Simulation summary

B2GP-PLYP-D3(BJ)//ωB97X-D3(BJ) gives the gas-phase dissociative ionization e⁻ + SiMe3(NH2) → SiMe3 + NH2⁺ + 2 e⁻ (remark: not checked against measurements) a thermochemical onset at 0 K of 15.66 eV.